First-principles data

[PBE+U] CsNiW2O8 (P-3m1): cell volume per atom = 20.4 Å^3/atom